Simulation summary

crystal, space group, system, theory, remark, result
trigonal PdAu₃Sn, P3m1, -, PW91, -, density of states within about 0.2 eV of the Fermi level 0.420 states/eV per atom
orthorhombic ordered Ba₀.₅Sr₀.₅Zr₀.₅Ti₀.₅O₃, Pmm2, -, HSEsol, -, calculated smallest direct gap 4.330 eV
tetragonal Mg₂SO, P4/mmm, (001) in-plane biaxial strain of +0.5%, GGA-PBEsol, -, volume 13.9 Å³ per atom
ideal β-cristobalite germania, -, "ε_biax = +2% in the (110) plane, all other strains zero", rigid-ion Morse (force field), -, "energy relative to the unstrained cell 13.02 meV/atom; mean in-plane stress, positive in tension 4.836 GPa"
hexagonal Mg₄As₂Se, P6̄m2, -, r²SCAN, -, hole mass (harmonic mean over directions) 0.530 m_e
rhombohedral Li₂AgGe, R3̄m, at a pressure of 3 GPa, r²SCAN, -, density of states within about 0.4 eV of the Fermi level 0.158 states/eV per atom
IrPtAl2, P4/mmm, on the lattice of CoPtAl2, GGA-PBEsol, -, "resistivity times mean free path, ρλ (in the basal plane) 10.91 10⁻¹⁶ Ω m²; resistivity times mean free path, ρλ (along c) 8.620 10⁻¹⁶ Ω m²"
LaYTe₆, -, "ultrathin sheet, biaxial strain ε∥ = +3%", PET-OMat-S (machine-learned potential), -, "energy relative to the unstrained cell 21.68 meV/atom; mean in-plane stress, positive in tension 4.383 N/m"
hexagonal TiSTe, P6̄m2, -, TPSS, -, calculated band gap 0.00 eV
Tl2TeCl6, Fm-3m, +1% uniaxial strain along [001], DFT-LDA, -, lowest optical phonon at the zone centre (negative if imaginary) -48.27 cm⁻¹
monoclinic ZrTa₂C₃, P2₁/m, -, GGA-PBEsol, -, formation energy -0.80 eV per atom
trigonal Nb₆CN₂, P3̄m1, "ε_biax = -3% in the (0001) plane, all other strains zero", GGA-PBE, "doubtful: the average over energy may be far from the value at the Fermi level itself, and can even change the other way", density of states within about 0.2 eV of the Fermi level 0.430 states/eV per atom